formula	case	theory	remark	min E$_{seg}$ vs. substitutional solute in bulk IrAl (E$_{seg}$ < 0: segregation favored) [eV]
Σ5 (310)[001] symmetric tilt coincidence-site-lattice boundary in CsCl-type IrAl with Si occupying the Al site	1 solute atom per 0.85 nm²	RPBE	not checked against measurements	-0.72